Ag-doped, O-deficient tetragonal ZrO2 (P42/nmc) with Ag on 6.25% of cation sites and compensating vacancies on 4.69% of O sites, stress-free, one quasi-random Zr30Ag2O61 cell
functional: r2SCAN+rVV10
remark: this method missed its lab check
energy relative to the monoclinic phase: 1.8 meV per formula unit

Ga/V co-doped tetragonal ZrO2 (P42/nmc) with 6.25% Ga and 6.25% V on the cation sites, stress-free, one quasi-random Zr28Ga2V2O64 cell
functional: LDA
remark: the same calculation in r2SCAN+rVV10 missed its lab check; the tetragonal cell is distorted, and is tetragonal only on average
energy relative to the monoclinic phase: -4.1 meV per formula unit